We ran r²SCAN on La3AlSi2 (space group Pnma, no. 62) and found that its La 5d orbital occupancy per atom is 2.2, its mean energy of the filled lanthanum 5d states measured from the Fermi level is -1.63 eV, its La 4f orbital occupancy per atom is 0.1, its mean energy of the filled lanthanum 4f states measured from the Fermi level is -1.36 eV, its Al 3p orbital occupancy per atom is 2.0 and its mean energy of the filled aluminum 3p states measured from the Fermi level is -2.99 eV.
We ran r2SCAN+U+rVV10 on hexagonal RbMnCl3 (space group P63/mmc, no. 194) and found that its Rb 4p orbital occupancy per atom is 6.0, its normalized first moment of the occupied Rb 4p projected density of states about the VBM is -9.26 eV, its Mn 3d orbital occupancy per atom is 5.2, its normalized first moment of the occupied Mn 3d projected density of states about the VBM is -2.58 eV, its Cl 3p orbital occupancy per atom is 5.7 and its normalized first moment of the occupied Cl 3p projected density of states about the VBM is -2.06 eV.
When Sr6PaO8 (space group Fm-3m, no. 225) is calculated with r²SCAN, the Pa 6d orbital occupancy per atom is 1.6, the normalized first moment of the occupied Pa 6d projected density of states about the VBM is -6.04 eV, the Pa 5f orbital occupancy per atom is 1.9, the normalized first moment of the occupied Pa 5f projected density of states about the VBM is -2.69 eV, the O 2p orbital occupancy per atom is 5.2 and the normalized first moment of the occupied O 2p projected density of states about the VBM is -5.12 eV.
When Sr2CuRhO6 (space group I4/m, no. 87) is calculated with r²SCAN, the Cu 3d orbital occupancy per atom is 9.1, the mean energy of the filled copper 3d states measured from the Fermi level is -3.08 eV, the Rh 4d orbital occupancy per atom is 6.6, the mean energy of the filled rhodium 4d states measured from the Fermi level is -4.87 eV, the O 2p orbital occupancy per atom is 5.0 and the mean energy of the filled oxygen 2p states measured from the Fermi level is -2.86 eV.
When NaSc3(H2PO3)6(HPO3)2 (space group P-1) is calculated with r²SCAN, the O 2p orbital occupancy per atom is 5.0 and the normalized first moment of the occupied O 2p projected density of states about the VBM is -2.57 eV.
When KSrFeAmO6 (space group F-43m) is calculated with r2SCAN+U, the Am 5f orbital occupancy per atom is 5.8, the normalized first moment of the occupied Am 5f projected density of states about the VBM is -1.82 eV, the O 2p orbital occupancy per atom is 4.9 and the normalized first moment of the occupied O 2p projected density of states about the VBM is -2.49 eV.
When Zr3Fe8Sn (space group R3m) is calculated with r²SCAN, the Sn 5p orbital occupancy per atom is 3.2 and the mean energy of the filled tin 5p states measured from the Fermi level is -3.62 eV.
We ran r²SCAN on CaMg3Ga4 (space group P4/mmm, no. 123) and found that its Ga 4s orbital occupancy per atom is 1.6, its mean energy of the filled gallium 4s states measured from the Fermi level is -5.92 eV, its Ga 4p orbital occupancy per atom is 2.7 and its mean energy of the filled gallium 4p states measured from the Fermi level is -2.63 eV.
When SrCoGa4 (space group Pmma) is calculated with r²SCAN, the Co 3d orbital occupancy per atom is 8.0, the mean energy of the filled cobalt 3d states measured from the Fermi level is -1.58 eV, the Ga 4s orbital occupancy per atom is 1.2, the mean energy of the filled gallium 4s states measured from the Fermi level is -6.09 eV, the Ga 4p orbital occupancy per atom is 2.2 and the mean energy of the filled gallium 4p states measured from the Fermi level is -3.22 eV.
We ran r²SCAN on Y2ScCrS6 (space group P21/c) and found that its Y 4d orbital occupancy per atom is 1.7, its Sc 3d orbital occupancy per atom is 1.6, its Cr 3d orbital occupancy per atom is 4.7, its normalized first moment of the occupied Cr 3d projected density of states about the VBM is -2.18 eV, its S 3p orbital occupancy per atom is 4.8 and its normalized first moment of the occupied S 3p projected density of states about the VBM is -2.44 eV.
We ran r²SCAN on ZnAs2O4 (space group P42/mbc, no. 135) and found that its O 2p orbital occupancy per atom is 5.1 and its normalized first moment of the occupied O 2p projected density of states about the VBM is -3.53 eV.
When Ca2BiRhO6 (space group P21/c) is calculated with r²SCAN, the O 2p orbital occupancy per atom is 5.1 and the normalized first moment of the occupied O 2p projected density of states about the VBM is -3.48 eV.
We ran r²SCAN on Pd8SbTe2 (space group C2/m, no. 12) and found that its Pd 4d orbital occupancy per atom is 9.4, its mean energy of the filled palladium 4d states measured from the Fermi level is -2.91 eV, its Sb 5s orbital occupancy per atom is 1.5, its mean energy of the filled antimony 5s states measured from the Fermi level is -10.57 eV, its Sb 5p orbital occupancy per atom is 3.2 and its mean energy of the filled antimony 5p states measured from the Fermi level is -4.53 eV.
When Ce5Th3N8 (space group R-3m, no. 166) is calculated with r²SCAN, the Ce 5d orbital occupancy per atom is 1.7, the mean energy of the filled cerium 5d states measured from the Fermi level is -2.73 eV, the Ce 4f orbital occupancy per atom is 1.1, the mean energy of the filled cerium 4f states measured from the Fermi level is -0.77 eV, the Th 6d orbital occupancy per atom is 1.8 and the mean energy of the filled thorium 6d states measured from the Fermi level is -3.05 eV.
We ran r²SCAN on Sc2Mn3Ni (space group C2/m) and found that its Sc 3d orbital occupancy per atom is 1.9, its mean energy of the filled scandium 3d states measured from the Fermi level is -1.60 eV, its Mn 3d orbital occupancy per atom is 5.6, its mean energy of the filled manganese 3d states measured from the Fermi level is -2.94 eV, its Ni 3d orbital occupancy per atom is 8.8 and its mean energy of the filled nickel 3d states measured from the Fermi level is -2.03 eV.
When C6H8NO3P (space group P21, no. 4) is calculated with r2SCAN+rVV10, the C 2p orbital occupancy per atom is 2.9, the normalized first moment of the occupied C 2p projected density of states about the VBM is -4.12 eV, the H 1s orbital occupancy per atom is 0.6, the normalized first moment of the occupied H 1s projected density of states about the VBM is -6.03 eV, the P 3p orbital occupancy per atom is 1.3 and the normalized first moment of the occupied P 3p projected density of states about the VBM is -5.16 eV.